| crystal | symmetry | theory | calculated electronic band gap [eV] | experiment |
|---|---|---|---|---|
| indium fluoride (InF₃) | R3̄c | HSE06 hybrid DFT | 6.32 | band gap = 8.2 eV |